First-principles data

We ran r²SCAN+U on Na3Ce2(CO3)4F in P63/mmc and found that its ⟨q_Bader⟩(Na) is 0.90 e, its ⟨q_Bader⟩(Ce) is 2.29 e, its ⟨q_Bader⟩(C) is 2.36 e, its ⟨q_Bader⟩(O) is -1.33 e and its ⟨q_Bader⟩(F) is -0.81 e.